DFT results

When bixbyite In2O3 (+1.5% biaxial strain in (111), no Poisson relaxation) is calculated with HSE06, the calculated band gap is 2.4 eV. In experiments on unstrained In2O3 (cubic, Ia-3), the band gap is 2.8 eV (direct).

When tetragonal Sn2TiPbO6 [P4mm, #99] is calculated with LDA, the calculated band gap is 0.3 eV.

When PbCu3Te2Se2 [Fmm2] is calculated with LDA, the calculated band gap is 0.0 eV.

When cubic CoAsS [P2_13, #198] is calculated with HSEsol, the calculated band gap is 1.7 eV. When CoAsS (cobaltite, Pca21) is measured, the band gap is 0.6 eV (298 K).

We ran QSGW on rocksalt YN [Fm-3m, #225] (ε = +1.5% along [001], all other strain components zero) and found that its calculated band gap is 1.4 eV. When unstrained YN (Fm-3m) is measured, the band gap is 1.5 eV.

We ran AM05 on B8 BeTe and found that its calculated band gap is 0.0 eV. Experiment gives BeTe (F-43m) a band gap of 2.8 eV.

When orthorhombic ZrCoSi [Pnma, #62] ((100)-plane biaxial strain: +3%) is calculated with HSE06, the calculated band gap is 0.0 eV.

We ran GGA-PBEsol on orthorhombic YNi2C2 [Fddd, #70] and found that its calculated band gap is 0.0 eV.